Calculated properties

1. hexagonal NiCo₆Ir (P6̄m2, hexagonal): DFT (PBEsol) density of states within about 0.4 eV of the Fermi level 1.090 states/eV per atom, spin polarisation near the Fermi level -23.38 %, largest spin moment on one atom 1.623 μB
2. (010)-oriented monoclinic VTi₃C₂N₂ surface (C2/m, monoclinic), 6.0-Å-thick slab: DFT-LDA (remark: doubtful: it includes the strain energy of another functional's geometry) surface energy 3.42 J/m²
3. (101̄0)-oriented hexagonal Al₂Sc surface (P6₃/mmc, hexagonal), 4.6-Å-thick slab: DFT (PBEsol) work function 3.70 eV
4. (101)-oriented tetragonal MnK₂Cl₄Br₂ surface (I4/mmm, tetragonal), 5.7-Å-thick slab: PBEsol+DMFT largest lasting moment of a d shell in the paramagnet 3.307 μB, largest instantaneous moment of a d shell 3.515 μB
5. tetragonal MnTa₂ (I4/mmm, tetragonal), neutral V_Ta, 27-atom cell, Ta-rich growth conditions: r2SCAN-L (remark: doubtful: it includes the strain energy of another functional's geometry) defect formation energy 4.15 eV
6. HfW2TiO8 (Immm): DFT (r2SCAN) volume 11.3 Å³ per atom
7. hcp Sn (P63/mmc): HSE12 density of states within about 0.2 eV of the Fermi level 0.445 states/eV per atom, mean Fermi velocity 14.28 10⁵ m/s
8. (001)-oriented monoclinic SrPO₃F surface (P2₁/c, monoclinic), 10.3-Å-thick slab: hybrid DFT (HSE06) mean distance to the nearest neighbour 1.686 Å, distance between the film's outermost nuclei 9.341 Å, shortest distance between two atoms 1.492 Å